Computed values

We ran r2SCAN meta-GGA on MnPt3Sb8(0001) surface [R-3, rhombohedral] (3.7 Å film) (remark: not the ground state; doubtful) and found that its workfunction is 4.41 eV.

When SrCu2O3 [Cmmm, orthorhombic] is calculated with HSE06 hybrid DFT, the DOS within ~0.4 eV of E_F is 0.232 states/eV per atom.

We ran vdW-DF-cx on strontium orthosilicate [Fddd, orthorhombic] (remark: doubtful) and found that its hole effective mass (harmonic mean over directions) is 2.250 mₑ.

We ran TASK on Te_{Sb} (site 2 of 2) in Rb3KAg2Sb2 [Pm, monoclinic] (1 in 8) (remark: doubtful) and found that its net spin magnetic moment per cell is 1 Bohr magnetons.

We ran r2SCAN-L on Ir_{Rh} in Rh2ZnGe [P4/mmm, tetragonal] (1 in 16) (remark: doubtful: it includes the strain energy of another functional's geometry) and found that its ΔE_sub is 0.53 eV.

When Pt_{Ag} (14-fold site) in LaAg8Cu4 [C2/m, monoclinic] (1 in 16) is calculated with GGA-PBEsol, the DOS within ~0.4 eV of E_F is 0.343 states/eV per atom.

When TiMn2Sb(110) surface [Fm-3m, cubic] (8.5 Å film) is calculated with r2SCAN meta-GGA (remark: doubtful), the DOS within ~0.2 eV of E_F is 0.467 states/eV per atom, the spin polarisation in the vicinity of the Fermi level is -15.46 % and the maximum atom-resolved spin moment is 3.880 Bohr magnetons.

We ran PET-OMat-S (machine-learned potential) on Sc2Ru3Al [Cmmm] and found that its average volume per atom is 15.6 Å³/atom.

When SrAu2ZnGa [I-4m2, tetragonal] is calculated with OFR2, the DOS within ~0.4 eV of E_F is 0.455 states/eV per atom.

We ran HSE06 hybrid DFT on Ru_{Si} in chalcopyrite magnesium silicon phosphide (1 in 10) and found that its lattice parameter along the a axis is 5.698 Å, its c lattice constant is 10.24 Å, its mean dopant-site bond length (CN = 4) is 2.250 Å and its ΔV/V (per-atom volumes) is 0.306 %.

When Pd3AgTe(010) surface [P2_1/m, monoclinic] (4.7 Å film) is calculated with r2SCAN meta-GGA, the workfunction is 4.43 eV.

When InAlBSb3(010) surface [Cm, monoclinic] (6.2 Å film) is calculated with DFT-LDA (remark: doubtful: it includes the strain energy of another functional's geometry), the γ_surf is 0.67 J/m².